| Formula | Symmetry | System | Functional | Remark | Surface energy per unit area [J/m2] |
|---|---|---|---|---|---|
| Sr3PbN | Pm-3m | (111) surface | r2SCAN | perhaps lowered by a distortion | 0.63 |
| Bi12RhTa2ReO28(0 1 -1) surface | P1, no. 1 | - | r2SCAN | - | 0.56 |